Relaxed structures from a DFT study of (CH3)2NNH2 adsorbed on Ir(111) precovered with 3.1 acac per nm²

They can include metastable forms and reference structures, such as a clean host or a free molecule. Learned potentials proposed many of the starting structures, and made any amorphous part.

A slab (C27H43Ir150N2O10), relaxed in rev-vdW-DF2 with the first 100 atoms held:
232
Lattice="13.643 0 0 -6.8215 11.8152 0 0 0 32.5" pbc="T T F"
Ir 1.364 0.788 6
Ir 4.093 0.788 6
Ir 6.821 0.788 6
Ir 9.55 0.788 6
Ir 12.279 0.788 6
Ir 0 3.151 6
Ir 2.729 3.151 6
Ir 5.457 3.151 6
Ir 8.186 3.151 6
Ir 10.914 3.151 6
Ir -1.364 5.514 6
Ir 1.364 5.514 6
Ir 4.093 5.514 6
Ir 6.822 5.514 6
Ir 9.55 5.514 6
Ir -2.729 7.877 6
Ir 0 7.877 6
Ir 2.729 7.877 6
Ir 5.457 7.877 6
Ir 8.186 7.877 6
Ir -4.093 10.24 6
Ir -1.364 10.24 6
Ir 1.364 10.24 6
Ir 4.093 10.24 6
Ir 6.822 10.24 6
Ir 0 0 8.228
Ir 2.729 0 8.228
Ir 5.457 0 8.228
Ir 8.186 0 8.228
Ir 10.914 0 8.228
Ir -1.364 2.363 8.228
Ir 1.364 2.363 8.228
Ir 4.093 2.363 8.228
Ir 6.822 2.363 8.228
Ir 9.55 2.363 8.228
Ir -2.729 4.726 8.228
Ir 0 4.726 8.228
Ir 2.729 4.726 8.228
Ir 5.457 4.726 8.228
Ir 8.186 4.726 8.228
Ir -4.093 7.089 8.228
Ir -1.364 7.089 8.228
Ir 1.364 7.089 8.228
Ir 4.093 7.089 8.228
Ir 6.821 7.089 8.228
Ir -5.457 9.452 8.228
Ir -2.729 9.452 8.228
Ir 0 9.452 8.228
Ir 2.729 9.452 8.228
Ir 5.457 9.452 8.228
Ir 0 1.575 10.456
Ir 2.729 1.575 10.456
Ir 5.457 1.575 10.456
Ir 8.186 1.575 10.456
Ir 10.914 1.575 10.456
Ir -1.364 3.938 10.456
Ir 1.364 3.938 10.456
Ir 4.093 3.938 10.456
Ir 6.822 3.938 10.456
Ir 9.55 3.938 10.456
Ir -2.729 6.301 10.456
Ir 0 6.301 10.456
Ir 2.729 6.301 10.456
Ir 5.457 6.301 10.456
Ir 8.186 6.301 10.456
Ir -4.093 8.665 10.456
Ir -1.364 8.665 10.456
Ir 1.364 8.665 10.456
Ir 4.093 8.665 10.456
Ir 6.821 8.665 10.456
Ir -5.457 11.027 10.456
Ir -2.729 11.027 10.456
Ir 0 11.027 10.456
Ir 2.729 11.027 10.456
Ir 5.457 11.027 10.456
Ir 1.364 0.788 12.684
Ir 4.093 0.788 12.684
Ir 6.821 0.788 12.684
Ir 9.55 0.788 12.684
Ir 12.279 0.788 12.684
Ir 0 3.151 12.684
Ir 2.729 3.151 12.684
Ir 5.457 3.151 12.684
Ir 8.186 3.151 12.684
Ir 10.914 3.151 12.684
Ir -1.364 5.514 12.684
Ir 1.364 5.514 12.684
Ir 4.093 5.514 12.684
Ir 6.822 5.514 12.684
Ir 9.55 5.514 12.684
Ir -2.729 7.877 12.684
Ir 0 7.877 12.684
Ir 2.729 7.877 12.684
Ir 5.457 7.877 12.684
Ir 8.186 7.877 12.684
Ir -4.093 10.24 12.684
Ir -1.364 10.24 12.684
Ir 1.364 10.24 12.684
Ir 4.093 10.24 12.684
Ir 6.822 10.24 12.684
Ir 2.73 0.009 14.941
Ir 5.455 0.007 14.895
Ir 8.167 0.003 14.932
Ir 1.358 2.357 14.896
Ir 4.083 2.35 14.896
Ir 6.814 2.378 14.93
Ir 9.519 2.351 14.916
Ir 12.271 2.374 14.901
Ir -2.73 4.734 14.908
Ir -0.004 4.718 14.924
Ir 2.715 4.703 14.881
Ir 5.468 4.737 14.916
Ir 8.18 4.736 14.918
Ir -4.089 7.093 14.918
Ir -1.369 7.077 14.908
Ir 1.353 7.07 14.893
Ir 4.099 7.089 14.904
Ir 6.836 7.097 14.932
Ir -5.451 9.478 14.937
Ir -2.733 9.47 14.886
Ir -0.002 9.461 14.877
Ir 2.732 9.456 14.89
Ir 5.466 9.454 14.937
Ir 4.086 11.805 14.9
Ir 6.809 11.805 14.927
Ir 10.899 1.603 17.045
Ir 4.087 3.955 17.028
Ir 2.718 6.264 17.046
Ir 1.354 8.625 17.037
Ir -1.361 8.653 17.035
Ir -0.034 1.57 17.086
Ir 2.783 1.596 17.087
Ir 5.461 1.577 17.107
Ir 8.184 1.594 17.148
Ir -1.369 3.923 17.1
Ir 9.538 3.927 17.062
Ir 0.043 6.285 17.122
Ir 5.441 6.304 17.115
Ir 8.217 6.329 17.12
Ir 4.067 8.643 17.064
Ir -4.057 8.69 17.076
Ir 0.021 10.946 17.072
Ir -5.436 11.037 17.143
Ir 2.729 11.032 17.115
Ir 5.446 11.025 17.118
Ir 1.382 3.881 17.218
Ir 6.796 3.953 17.177
Ir -2.713 6.308 17.167
Ir 6.827 8.665 17.167
Ir -2.665 11.014 17.206
O -0.45 10.694 19.05
C 5.444 1.066 19.141
C 0.311 1.787 19.127
O 2.657 2.07 19.071
C 1.483 2.809 19.138
C -1.667 11.368 19.124
O -1.695 3.934 19.24
O 5.354 6.485 19.247
O 3.755 8.649 19.158
O 7.844 1.509 19.32
N 7.03 4.125 19.346
C -2.434 6.236 19.282
O -0.036 6.497 19.254
C 6.689 8.482 19.293
C 2.793 10.848 19.276
O 5.181 11.219 19.29
O -5.604 11.347 19.26
H 7.949 3.661 19.418
H 4.439 3.758 19.373
O 8.262 6.653 19.371
H 7.183 5.139 19.499
C 2.788 9.403 19.523
H 4.604 1.575 19.632
H -0.558 2.223 19.634
C -2.526 4.8 19.653
C 7.961 7.848 19.714
H 1.902 11.317 19.696
C 4.017 11.544 19.678
C 0.727 0.542 19.817
C -1.133 6.683 19.828
H -3.25 6.766 19.775
C 5.681 7.541 19.842
H 6.589 9.47 19.758
C 6.724 1.308 19.879
H -2.741 9.76 20.023
H 2.228 4.586 20.141
C -2.532 10.816 20.236
C 1.482 3.794 20.298
H 0.797 9.294 20.297
H -3.482 11.361 20.288
N 6.245 3.565 20.429
C 4.825 3.876 20.4
H 0.496 4.266 20.387
H 1.73 7.752 20.373
C 1.783 8.842 20.482
H 11.483 1.562 20.616
H 9.824 3.375 20.595
C 10.719 0.785 20.741
H 9.717 1.229 20.713
H 4.605 4.9 20.738
H -4.906 9.589 20.686
C 10.19 4.396 20.762
C 8.71 8.504 20.836
H 9.362 5.108 20.852
H 4.308 3.15 21.045
H -3.917 8.11 20.952
H -1.285 8.363 21.131
H 1.714 3.265 21.244
C -1.112 7.276 21.212
H -2.02 10.885 21.216
C 0.679 0.498 21.324
C 6.785 0.902 21.334
C 5.254 7.703 21.278
H 0.099 11.623 21.357
H 4.309 7.174 21.454
H 5.14 8.768 21.525
H 2.088 9.099 21.517
H 10.86 0.306 21.73
H 1.682 0.773 21.698
H -0.044 1.214 21.731
C 6.838 3.959 21.704
H 10.756 4.394 21.715
H -0.135 7.119 21.686
H -6.372 11.298 21.676
H 7.643 1.359 21.843
H 7.859 3.566 21.792
H 6.872 5.062 21.814
H -1.911 6.857 21.84
H 8.162 8.308 21.779
H 5.855 1.144 21.866
H 6.023 7.284 21.952
H 6.227 3.546 22.518

A slab (C27H43Ir150N2O10), relaxed in rev-vdW-DF2 with the first 100 atoms held:
232
Lattice="13.643 0 0 -6.8215 11.8152 0 0 0 32.5" pbc="T T F"
Ir 1.364 0.788 6
Ir 4.093 0.788 6
Ir 6.821 0.788 6
Ir 9.55 0.788 6
Ir 12.279 0.788 6
Ir 0 3.151 6
Ir 2.729 3.151 6
Ir 5.457 3.151 6
Ir 8.186 3.151 6
Ir 10.914 3.151 6
Ir -1.364 5.514 6
Ir 1.364 5.514 6
Ir 4.093 5.514 6
Ir 6.822 5.514 6
Ir 9.55 5.514 6
Ir -2.729 7.877 6
Ir 0 7.877 6
Ir 2.729 7.877 6
Ir 5.457 7.877 6
Ir 8.186 7.877 6
Ir -4.093 10.24 6
Ir -1.364 10.24 6
Ir 1.364 10.24 6
Ir 4.093 10.24 6
Ir 6.822 10.24 6
Ir 0 0 8.228
Ir 2.729 0 8.228
Ir 5.457 0 8.228
Ir 8.186 0 8.228
Ir 10.914 0 8.228
Ir -1.364 2.363 8.228
Ir 1.364 2.363 8.228
Ir 4.093 2.363 8.228
Ir 6.822 2.363 8.228
Ir 9.55 2.363 8.228
Ir -2.729 4.726 8.228
Ir 0 4.726 8.228
Ir 2.729 4.726 8.228
Ir 5.457 4.726 8.228
Ir 8.186 4.726 8.228
Ir -4.093 7.089 8.228
Ir -1.364 7.089 8.228
Ir 1.364 7.089 8.228
Ir 4.093 7.089 8.228
Ir 6.821 7.089 8.228
Ir -5.457 9.452 8.228
Ir -2.729 9.452 8.228
Ir 0 9.452 8.228
Ir 2.729 9.452 8.228
Ir 5.457 9.452 8.228
Ir 0 1.575 10.456
Ir 2.729 1.575 10.456
Ir 5.457 1.575 10.456
Ir 8.186 1.575 10.456
Ir 10.914 1.575 10.456
Ir -1.364 3.938 10.456
Ir 1.364 3.938 10.456
Ir 4.093 3.938 10.456
Ir 6.822 3.938 10.456
Ir 9.55 3.938 10.456
Ir -2.729 6.301 10.456
Ir 0 6.301 10.456
Ir 2.729 6.301 10.456
Ir 5.457 6.301 10.456
Ir 8.186 6.301 10.456
Ir -4.093 8.665 10.456
Ir -1.364 8.665 10.456
Ir 1.364 8.665 10.456
Ir 4.093 8.665 10.456
Ir 6.821 8.665 10.456
Ir -5.457 11.027 10.456
Ir -2.729 11.027 10.456
Ir 0 11.027 10.456
Ir 2.729 11.027 10.456
Ir 5.457 11.027 10.456
Ir 1.364 0.788 12.684
Ir 4.093 0.788 12.684
Ir 6.821 0.788 12.684
Ir 9.55 0.788 12.684
Ir 12.279 0.788 12.684
Ir 0 3.151 12.684
Ir 2.729 3.151 12.684
Ir 5.457 3.151 12.684
Ir 8.186 3.151 12.684
Ir 10.914 3.151 12.684
Ir -1.364 5.514 12.684
Ir 1.364 5.514 12.684
Ir 4.093 5.514 12.684
Ir 6.822 5.514 12.684
Ir 9.55 5.514 12.684
Ir -2.729 7.877 12.684
Ir 0 7.877 12.684
Ir 2.729 7.877 12.684
Ir 5.457 7.877 12.684
Ir 8.186 7.877 12.684
Ir -4.093 10.24 12.684
Ir -1.364 10.24 12.684
Ir 1.364 10.24 12.684
Ir 4.093 10.24 12.684
Ir 6.822 10.24 12.684
Ir 5.46 0.019 14.896
Ir 8.196 0.011 14.902
Ir 10.904 0.007 14.927
Ir 1.343 2.354 14.883
Ir 4.095 2.372 14.905
Ir 6.816 2.374 14.927
Ir 9.552 2.357 14.908
Ir 12.274 2.354 14.906
Ir -2.719 4.744 14.914
Ir 0.008 4.74 14.895
Ir 2.728 4.728 14.91
Ir 5.453 4.724 14.904
Ir 8.177 4.725 14.892
Ir -4.083 7.103 14.909
Ir -1.361 7.088 14.933
Ir 1.36 7.088 14.897
Ir 4.068 7.088 14.926
Ir 6.819 7.123 14.912
Ir -2.732 9.442 14.904
Ir -0.014 9.445 14.899
Ir 5.431 9.441 14.94
Ir 2.723 9.466 14.922
Ir 8.176 9.463 14.946
Ir -4.113 11.807 14.886
Ir 6.809 11.809 14.901
Ir 2.725 1.574 17.032
Ir 8.178 6.282 17.047
Ir -0.02 11.017 17.039
Ir -2.71 11.054 17.042
Ir 5.458 1.546 17.131
Ir 8.19 1.581 17.133
Ir 10.944 1.604 17.103
Ir -1.327 3.928 17.073
Ir 1.344 3.884 17.055
Ir 4.1 3.915 17.148
Ir 6.856 3.954 17.109
Ir 9.562 3.972 17.055
Ir 2.744 6.218 17.091
Ir -2.696 6.266 17.144
Ir 5.481 6.317 17.051
Ir -4.084 8.647 17.143
Ir 4.056 8.631 17.133
Ir -1.349 8.665 17.1
Ir 1.347 8.682 17.098
Ir 6.813 8.655 17.141
Ir 2.725 11.041 17.115
Ir 5.449 11.021 17.095
Ir -5.387 11.053 17.1
Ir 0.009 1.529 17.238
Ir 0.056 6.298 17.215
O 2.26 6.041 19.064
C 1.041 6.703 19.144
C 1.341 8.232 19.135
C 5.791 11.227 19.145
O -5.501 11.559 19.092
C 0.127 0.454 19.152
O 6.664 8.95 19.243
C 8.355 1.54 19.291
O 5.207 1.599 19.291
O 10.751 1.783 19.27
C 4.232 3.798 19.298
O 6.616 4.196 19.274
O -2.995 6.317 19.292
C -3.933 8.538 19.284
O 3.746 8.605 19.25
O -1.55 8.913 19.251
O 2.418 11.113 19.28
C 5.439 4.628 19.521
C 9.607 2.266 19.558
H 0.527 8.761 19.649
C -2.714 9.331 19.558
H 4.897 11.63 19.646
C 8.397 0.136 19.716
H 7.499 2.071 19.717
H 3.347 4.28 19.731
H -4.801 9.023 19.74
C 4.437 2.442 19.82
C -3.76 7.171 19.803
C 2.632 8.51 19.819
C 6.221 9.971 19.823
H 6.042 6.637 20.036
H 0.921 2.217 20.114
H -0.003 5.104 20.144
H 8.675 4.105 20.154
H 4.282 6.305 20.206
H -2.051 11.262 20.188
C 0.127 1.475 20.279
H -0.836 2.002 20.319
H 10.472 4.072 20.325
C 5.29 5.89 20.325
C 0.202 6.175 20.294
H -3.824 10.994 20.336
C 9.546 3.491 20.419
H -0.752 6.713 20.36
C -2.832 10.536 20.438
H 8.156 6.471 20.816
H 0.438 10.483 20.82
H 6.596 0.34 20.854
H 2.874 1.454 20.862
C 0.689 11.55 20.857
C 3.765 2.057 21.108
C 9.171 6.816 21.079
H 0.313 0.97 21.25
H 0.756 6.295 21.247
C 2.661 8.621 21.323
C 6.215 9.915 21.321
H 5.44 5.624 21.392
H 9.404 3.166 21.469
H -2.692 10.207 21.488
H 9.688 6.002 21.601
H 3.08 9.598 21.61
H 10.979 0.986 21.707
H 4.432 1.428 21.715
H 3.441 2.937 21.679
H 9.064 7.693 21.733
H 3.327 7.842 21.728
H 6.316 8.878 21.671
H 7.083 10.496 21.681
H 1.663 8.506 21.761
H 5.313 10.377 21.751
H 1.247 11.771 21.785
N 10.405 0.918 22.556
H 10.482 1.831 23.04
H 12.924 0.605 23.298
N 4.133 11.701 23.381
H 2.229 10.938 23.802
C 12.179 0.31 24.049
C 3.122 11.281 24.34
H 5.766 11.295 24.644
H 12.001 1.177 24.726
H 3.518 10.453 24.944
H 9.646 0.29 25.028

A slab (C27H43Ir150N2O10), relaxed in rev-vdW-DF2 with the first 100 atoms held:
232
Lattice="13.643 0 0 -6.8215 11.8152 0 0 0 32.5" pbc="T T F"
Ir 1.364 0.788 6
Ir 4.093 0.788 6
Ir 6.821 0.788 6
Ir 9.55 0.788 6
Ir 12.279 0.788 6
Ir 0 3.151 6
Ir 2.729 3.151 6
Ir 5.457 3.151 6
Ir 8.186 3.151 6
Ir 10.914 3.151 6
Ir -1.364 5.514 6
Ir 1.364 5.514 6
Ir 4.093 5.514 6
Ir 6.822 5.514 6
Ir 9.55 5.514 6
Ir -2.729 7.877 6
Ir 0 7.877 6
Ir 2.729 7.877 6
Ir 5.457 7.877 6
Ir 8.186 7.877 6
Ir -4.093 10.24 6
Ir -1.364 10.24 6
Ir 1.364 10.24 6
Ir 4.093 10.24 6
Ir 6.822 10.24 6
Ir 0 0 8.228
Ir 2.729 0 8.228
Ir 5.457 0 8.228
Ir 8.186 0 8.228
Ir 10.914 0 8.228
Ir -1.364 2.363 8.228
Ir 1.364 2.363 8.228
Ir 4.093 2.363 8.228
Ir 6.822 2.363 8.228
Ir 9.55 2.363 8.228
Ir -2.729 4.726 8.228
Ir 0 4.726 8.228
Ir 2.729 4.726 8.228
Ir 5.457 4.726 8.228
Ir 8.186 4.726 8.228
Ir -4.093 7.089 8.228
Ir -1.364 7.089 8.228
Ir 1.364 7.089 8.228
Ir 4.093 7.089 8.228
Ir 6.821 7.089 8.228
Ir -5.457 9.452 8.228
Ir -2.729 9.452 8.228
Ir 0 9.452 8.228
Ir 2.729 9.452 8.228
Ir 5.457 9.452 8.228
Ir 0 1.575 10.456
Ir 2.729 1.575 10.456
Ir 5.457 1.575 10.456
Ir 8.186 1.575 10.456
Ir 10.914 1.575 10.456
Ir -1.364 3.938 10.456
Ir 1.364 3.938 10.456
Ir 4.093 3.938 10.456
Ir 6.822 3.938 10.456
Ir 9.55 3.938 10.456
Ir -2.729 6.301 10.456
Ir 0 6.301 10.456
Ir 2.729 6.301 10.456
Ir 5.457 6.301 10.456
Ir 8.186 6.301 10.456
Ir -4.093 8.665 10.456
Ir -1.364 8.665 10.456
Ir 1.364 8.665 10.456
Ir 4.093 8.665 10.456
Ir 6.821 8.665 10.456
Ir -5.457 11.027 10.456
Ir -2.729 11.027 10.456
Ir 0 11.027 10.456
Ir 2.729 11.027 10.456
Ir 5.457 11.027 10.456
Ir 1.364 0.788 12.684
Ir 4.093 0.788 12.684
Ir 6.821 0.788 12.684
Ir 9.55 0.788 12.684
Ir 12.279 0.788 12.684
Ir 0 3.151 12.684
Ir 2.729 3.151 12.684
Ir 5.457 3.151 12.684
Ir 8.186 3.151 12.684
Ir 10.914 3.151 12.684
Ir -1.364 5.514 12.684
Ir 1.364 5.514 12.684
Ir 4.093 5.514 12.684
Ir 6.822 5.514 12.684
Ir 9.55 5.514 12.684
Ir -2.729 7.877 12.684
Ir 0 7.877 12.684
Ir 2.729 7.877 12.684
Ir 5.457 7.877 12.684
Ir 8.186 7.877 12.684
Ir -4.093 10.24 12.684
Ir -1.364 10.24 12.684
Ir 1.364 10.24 12.684
Ir 4.093 10.24 12.684
Ir 6.822 10.24 12.684
Ir 5.459 0.019 14.896
Ir 8.196 0.011 14.902
Ir 10.904 0.008 14.926
Ir 1.343 2.354 14.882
Ir 4.095 2.372 14.904
Ir 6.816 2.374 14.927
Ir 9.552 2.358 14.908
Ir 12.273 2.354 14.905
Ir -2.719 4.744 14.915
Ir 0.008 4.74 14.894
Ir 2.728 4.727 14.909
Ir 5.453 4.724 14.904
Ir 8.177 4.725 14.893
Ir -4.083 7.103 14.91
Ir -1.361 7.089 14.933
Ir 1.36 7.089 14.897
Ir 4.068 7.088 14.926
Ir 6.819 7.123 14.913
Ir -2.732 9.442 14.903
Ir -0.014 9.444 14.899
Ir 5.431 9.44 14.94
Ir 2.723 9.466 14.923
Ir 8.176 9.462 14.946
Ir -4.113 11.807 14.886
Ir 6.809 11.809 14.9
Ir 2.725 1.574 17.032
Ir 8.178 6.282 17.048
Ir -0.021 11.016 17.038
Ir -2.71 11.054 17.042
Ir 5.457 1.545 17.131
Ir 8.188 1.581 17.134
Ir 10.944 1.604 17.101
Ir -1.327 3.928 17.073
Ir 1.344 3.883 17.055
Ir 6.855 3.955 17.11
Ir 9.561 3.972 17.058
Ir 2.745 6.217 17.09
Ir -2.696 6.267 17.144
Ir 5.48 6.317 17.052
Ir -4.085 8.647 17.142
Ir 4.056 8.631 17.133
Ir -1.349 8.666 17.102
Ir 1.346 8.681 17.1
Ir 6.813 8.655 17.144
Ir 2.724 11.04 17.115
Ir 5.449 11.021 17.091
Ir -5.388 11.053 17.099
Ir 0.009 1.53 17.232
Ir 4.099 3.913 17.15
Ir 0.055 6.297 17.214
C 0.126 0.453 19.149
O 2.259 6.033 19.062
C 1.041 6.695 19.142
C 1.34 8.223 19.135
C 5.79 11.228 19.139
O -5.503 11.56 19.09
O 3.744 8.6 19.25
C 8.347 1.536 19.303
O 5.21 1.592 19.293
O 10.742 1.776 19.263
C 4.228 3.788 19.298
O 6.61 4.193 19.273
O -2.988 6.329 19.293
C -3.933 8.548 19.283
O -1.552 8.934 19.256
O 6.661 8.953 19.252
O 2.43 11.12 19.277
C 9.597 2.276 19.532
C 5.431 4.623 19.52
C -2.718 9.346 19.561
H 4.894 11.633 19.63
C 8.394 0.131 19.711
H 7.488 2.066 19.725
H 3.341 4.266 19.733
H 0.527 8.746 19.656
H -4.804 9.029 19.738
C 4.444 2.435 19.825
C -3.755 7.181 19.804
C 2.631 8.502 19.82
C 6.21 9.974 19.826
H 6.03 6.635 20.032
H 0.945 2.192 20.125
H -0.005 5.094 20.138
H 8.636 4.089 20.186
H 10.441 4.128 20.209
H 4.271 6.296 20.207
H -2.069 11.283 20.2
C 0.117 1.482 20.267
H -0.825 2.046 20.251
C 5.28 5.885 20.322
C 0.202 6.164 20.292
H -3.841 11.001 20.341
C 9.549 3.512 20.38
H -0.751 6.703 20.36
C -2.845 10.549 20.443
H 0.139 10.559 20.509
H 8.158 6.49 20.816
C 0.66 11.479 20.812
H 2.868 1.499 20.896
H 6.745 0.431 21.075
C 3.789 2.061 21.126
C 9.177 6.826 21.08
H 0.756 6.28 21.245
H 0.222 0.988 21.254
C 2.657 8.61 21.323
C 6.163 9.926 21.323
H 10.933 0.811 21.395
H 9.526 3.196 21.443
H 5.435 5.62 21.389
H -2.708 10.218 21.493
H 9.688 6.005 21.597
H 3.041 9.602 21.608
H 4.443 1.399 21.711
H 3.512 2.947 21.712
H 9.077 7.7 21.738
H 3.348 7.855 21.728
H 6.299 8.897 21.684
H 5.224 10.356 21.7
H 6.975 10.563 21.716
H 1.276 11.241 21.696
H 1.661 8.465 21.759
N 10.671 0.485 22.334
H 12.047 2.754 22.442
H 9.816 1.011 22.601
N 11.74 0.829 23.222
C 11.858 2.269 23.41
H 10.932 2.708 23.852
H -0.941 2.488 24.08
H 4.652 10.87 24.292
C 11.528 0.134 24.479
H 10.586 0.451 24.984
H 12.367 0.343 25.157

A slab (C25H35Ir150O10), relaxed in rev-vdW-DF2 with the first 100 atoms held:
220
Lattice="13.643 0 0 -6.8215 11.8152 0 0 0 32.5" pbc="T T F"
Ir 1.364 0.788 6
Ir 4.093 0.788 6
Ir 6.821 0.788 6
Ir 9.55 0.788 6
Ir 12.279 0.788 6
Ir 0 3.151 6
Ir 2.729 3.151 6
Ir 5.457 3.151 6
Ir 8.186 3.151 6
Ir 10.914 3.151 6
Ir -1.364 5.514 6
Ir 1.364 5.514 6
Ir 4.093 5.514 6
Ir 6.822 5.514 6
Ir 9.55 5.514 6
Ir -2.729 7.877 6
Ir 0 7.877 6
Ir 2.729 7.877 6
Ir 5.457 7.877 6
Ir 8.186 7.877 6
Ir -4.093 10.24 6
Ir -1.364 10.24 6
Ir 1.364 10.24 6
Ir 4.093 10.24 6
Ir 6.822 10.24 6
Ir 0 0 8.228
Ir 2.729 0 8.228
Ir 5.457 0 8.228
Ir 8.186 0 8.228
Ir 10.914 0 8.228
Ir -1.364 2.363 8.228
Ir 1.364 2.363 8.228
Ir 4.093 2.363 8.228
Ir 6.822 2.363 8.228
Ir 9.55 2.363 8.228
Ir -2.729 4.726 8.228
Ir 0 4.726 8.228
Ir 2.729 4.726 8.228
Ir 5.457 4.726 8.228
Ir 8.186 4.726 8.228
Ir -4.093 7.089 8.228
Ir -1.364 7.089 8.228
Ir 1.364 7.089 8.228
Ir 4.093 7.089 8.228
Ir 6.821 7.089 8.228
Ir -5.457 9.452 8.228
Ir -2.729 9.452 8.228
Ir 0 9.452 8.228
Ir 2.729 9.452 8.228
Ir 5.457 9.452 8.228
Ir 0 1.575 10.456
Ir 2.729 1.575 10.456
Ir 5.457 1.575 10.456
Ir 8.186 1.575 10.456
Ir 10.914 1.575 10.456
Ir -1.364 3.938 10.456
Ir 1.364 3.938 10.456
Ir 4.093 3.938 10.456
Ir 6.822 3.938 10.456
Ir 9.55 3.938 10.456
Ir -2.729 6.301 10.456
Ir 0 6.301 10.456
Ir 2.729 6.301 10.456
Ir 5.457 6.301 10.456
Ir 8.186 6.301 10.456
Ir -4.093 8.665 10.456
Ir -1.364 8.665 10.456
Ir 1.364 8.665 10.456
Ir 4.093 8.665 10.456
Ir 6.821 8.665 10.456
Ir -5.457 11.027 10.456
Ir -2.729 11.027 10.456
Ir 0 11.027 10.456
Ir 2.729 11.027 10.456
Ir 5.457 11.027 10.456
Ir 1.364 0.788 12.684
Ir 4.093 0.788 12.684
Ir 6.821 0.788 12.684
Ir 9.55 0.788 12.684
Ir 12.279 0.788 12.684
Ir 0 3.151 12.684
Ir 2.729 3.151 12.684
Ir 5.457 3.151 12.684
Ir 8.186 3.151 12.684
Ir 10.914 3.151 12.684
Ir -1.364 5.514 12.684
Ir 1.364 5.514 12.684
Ir 4.093 5.514 12.684
Ir 6.822 5.514 12.684
Ir 9.55 5.514 12.684
Ir -2.729 7.877 12.684
Ir 0 7.877 12.684
Ir 2.729 7.877 12.684
Ir 5.457 7.877 12.684
Ir 8.186 7.877 12.684
Ir -4.093 10.24 12.684
Ir -1.364 10.24 12.684
Ir 1.364 10.24 12.684
Ir 4.093 10.24 12.684
Ir 6.822 10.24 12.684
Ir 5.46 0.019 14.897
Ir 8.196 0.011 14.902
Ir 10.903 0.007 14.925
Ir 1.343 2.354 14.883
Ir 4.096 2.372 14.905
Ir 6.817 2.374 14.928
Ir 9.551 2.358 14.907
Ir 12.274 2.355 14.904
Ir -2.719 4.744 14.914
Ir 0.008 4.739 14.894
Ir 2.729 4.727 14.909
Ir 5.454 4.724 14.905
Ir 8.178 4.726 14.892
Ir -4.084 7.103 14.91
Ir -1.362 7.089 14.932
Ir 1.36 7.088 14.896
Ir 4.069 7.088 14.927
Ir 6.818 7.124 14.914
Ir -2.732 9.442 14.904
Ir -0.014 9.445 14.899
Ir 5.431 9.44 14.94
Ir 2.722 9.466 14.922
Ir 8.175 9.463 14.948
Ir -4.113 11.807 14.886
Ir 6.809 11.809 14.9
Ir 2.726 1.575 17.033
Ir 8.178 6.283 17.049
Ir -0.02 11.016 17.04
Ir -2.709 11.055 17.042
Ir 5.46 1.546 17.131
Ir 8.192 1.58 17.135
Ir 10.941 1.603 17.097
Ir -1.327 3.928 17.071
Ir 1.345 3.883 17.054
Ir 4.102 3.914 17.15
Ir 6.859 3.954 17.112
Ir 9.56 3.973 17.056
Ir 2.745 6.216 17.09
Ir -2.697 6.266 17.144
Ir 5.48 6.318 17.053
Ir -4.085 8.648 17.144
Ir 4.055 8.63 17.135
Ir -1.35 8.665 17.101
Ir 1.345 8.68 17.098
Ir 6.812 8.657 17.148
Ir 2.725 11.039 17.114
Ir 5.45 11.024 17.09
Ir -5.388 11.054 17.101
Ir 0.009 1.533 17.233
Ir 0.054 6.296 17.208
O 2.25 6.022 19.061
C 1.031 6.685 19.137
C 1.332 8.212 19.131
C 5.782 11.247 19.136
O -5.504 11.569 19.089
C 0.127 0.467 19.15
O 10.767 1.803 19.239
C 8.372 1.546 19.296
O 5.219 1.597 19.293
C 4.244 3.797 19.298
O 6.628 4.202 19.283
O -3.003 6.315 19.292
C -3.937 8.539 19.288
O 3.737 8.6 19.255
O -1.554 8.912 19.256
O 6.653 8.973 19.265
O 2.436 11.118 19.284
C 5.449 4.63 19.529
C 9.632 2.256 19.585
H 0.519 8.739 19.648
C -2.718 9.331 19.559
H 4.895 11.665 19.635
C 8.408 0.139 19.712
H 7.519 2.076 19.727
H 3.357 4.276 19.732
H -4.806 9.026 19.74
C 4.453 2.442 19.823
C -3.776 7.166 19.797
C 2.623 8.482 19.819
C 6.2 9.999 19.826
H 6.044 6.641 20.047
H 0.914 2.227 20.122
H -0.008 5.082 20.136
H 4.285 6.303 20.208
H -2.052 11.266 20.183
C 0.123 1.481 20.284
H -0.843 1.999 20.329
C 5.293 5.891 20.331
C 0.185 6.156 20.282
H -0.775 6.685 20.332
H -3.827 11.007 20.317
H 8.658 3.976 20.422
H 10.46 4.076 20.353
C -2.837 10.543 20.429
C 9.598 3.42 20.529
H 0.228 10.54 20.6
H 8.164 6.338 20.749
C 0.68 11.515 20.829
H 2.861 1.512 20.871
H 6.713 0.437 21.014
C 9.125 6.79 21.049
C 3.785 2.064 21.115
H 0.722 6.286 21.242
H 0.306 0.972 21.252
C 2.637 8.503 21.324
C 6.176 9.969 21.33
H 5.438 5.627 21.399
H -2.711 10.22 21.483
H 9.649 3.025 21.563
H 9.688 6.04 21.62
H 4.427 1.392 21.7
H 3.509 2.947 21.706
H 2.781 7.465 21.672
H 8.907 7.669 21.671
H 1.682 8.858 21.73
H 6.138 8.936 21.701
H 3.468 9.111 21.7
H 7.11 10.438 21.688
H 5.34 10.559 21.728
H 1.288 11.405 21.746
